Calculated properties

When outward diffusion of H at the ferromagnetic Co(0001) surface (2.1 H atoms/nm², from its most stable site up to 2.15 Å deep to that on the surface, no tunneling) is calculated with r2SCAN+rVV10 + harmonic transition-state theory on rescaled rev-vdW-DF2 geometries and vibrations, the log10 k (k in s⁻¹) at 200 °C is 10.7, the log10 k (k in s⁻¹) at 300 °C is 11.1 and the log10 k (k in s⁻¹) at 400 °C is 11.4.
When the reaction Si-O + H2O → Si-OH + H-O of one molecule with one Si-O bond in glassy phosphosilicate network of composition Si₃₂P₄O₇₄ with 0.125 P atoms per Si (a single typical 1.62 Å bond between the attacked Si (bound to 4 O) and the leaving O (bound to 2 Si, bond angle 148°)) is calculated with transition-state theory on r2SCAN+rVV10 (remark: not checked against measurements; the glass is a bond-switching model; may be several orders of magnitude too high; no tunnelling or back reaction), the decadic logarithm of the rate coefficient in s⁻¹ for a molecule in the site neighbouring the bond at 25 °C is -15.1 and the lg r at 25 °C (reaction frequency r per bond in s⁻¹, gas uptake equilibrated at 1 bar) is -19.5.
When outward hopping of F atoms at the CoAl(110) surface with Al/Co termination (1.5 fluorine atoms per square nanometer, reaching the best surface site from the best buried site no deeper than 2.15 Å) is calculated with r2SCAN+rVV10 + harmonic transition-state theory on rescaled rev-vdW-DF2 geometries and vibrations (remark: not checked against measurements; the slab may have a lower magnetic state), the log10 k (k in s⁻¹) at 200 °C is 12.2, the log10 k (k in s⁻¹) at 300 °C is 12.3 and the log10 k (k in s⁻¹) at 400 °C is 12.4.
When O in-diffusion at Al/Sc-terminated Al₃Sc(111) (adsorbed oxygen at 4.6 atoms per nm² (4 per cell), only the most loosely bound atom leaving the adlayer, from its most favorable surface site to its most favorable site at most 2.15 Å below the surface) is calculated with BEEF-vdW + harmonic transition-state theory on rescaled rev-vdW-DF2 geometries and vibrations (remark: not checked against measurements), the log10 k (k in s⁻¹) at 200 °C is 3.6, the log10 k (k in s⁻¹) at 300 °C is 5.2 and the log10 k (k in s⁻¹) at 400 °C is 6.4.